First-principles data

| Formula | Case | Theory | Remark | Result |
|---|---|---|---|---|
| dried amorphous SiO2, with strained, exposed Si and 1.4 free OH per nm² | surface Si atom (bonded to 3 O, and to Co of the adsorbate; 1.1 Å below the adsorbate-free surface's top heavy atom) beside reacted CoCp(CO)2 (inserted into a surface Si-O bond), coverage 0.69 per nm² | PBEsol ΔSCF on r²SCAN+rVV10 geometries | its lab check passed, but had no case like this; one small patch, and a learned potential made the glass; the surface is metastable, as it has a lower form; other products may be lower | Si 2p3/2 XPS binding energy referred to the vacuum level of the surface before adsorption and calibrated to a single measured peak 107.77 eV; XPS chemical shift of Si 2p3/2 from the substrate component -0.80 eV |
| restructured amorphous InGaZnO4 surface bearing OH groups following uptake of 3.4 HCl per nm² | lateral cell area of 1.16 nm² | r²SCAN+rVV10 | a rebuilt layer, which a real surface needn't reach; one patch of a glass that a learned potential made | mean QTAIM (Bader) atomic charge in the starting surface, surface In subsequently bonded to 1 added Cl 1.98 e; mean Bader charge of surface In bonded to 1 added Cl, after modification 1.94 e; pre-modification average In–O back-bond distance (bonds that remain unbroken) at surface In sites that bind 1 added Cl 2.182 Å; final mean length of surviving In–O back bonds at surface In coordinated by 1 added Cl 2.215 Å |